Calculated properties

formula & space group & system & functional & result \\
\hline
F$_4$MgSn & P$\bar{1}$, #2 & (1$\bar{1}$0)-oriented surface, outermost layer half a plane of Sn$_2$F$_2$, subsurface F, from the bulk band edges & HSE & CBM depth below vacuum 2.04 eV \\
chalcopyrite magnesium germanium phosphide & - & cobalt dopant on a magnesium site ($\mathrm{Co_{Mg}}$), growth conditions most conducive to defect formation & r2SCAN with HSE06 band edges & ΔE$_f$(q = +3) with the Fermi energy at the VBM 2.42 eV; ΔE$_f$(q = +2) with the Fermi energy at the VBM 2.10 eV; ΔE$_f$(q = +1) with the Fermi energy at the VBM 1.57 eV; ΔE$_f$(q = 0) with the Fermi energy at the VBM 1.73 eV; ΔE$_f$(q = -1) with the Fermi energy at the VBM 3.15 eV; ΔE$_f$(q = -2) with the Fermi energy at the VBM 5.52 eV \\
AsBePSi & I2$_1$2$_1$2$_1$, #24 & (110)-oriented surface, outermost layer BeSiAs$_2$, subsurface BeSiP$_2$, from the bulk band edges & r²SCAN & CBM depth below vacuum 4.37 eV \\
CaMnF6 & R-3 & (01-12) surface, ending in F over 2 F, from the bulk band edges & r2SCAN+U & CBM depth below vacuum 5.94 eV \\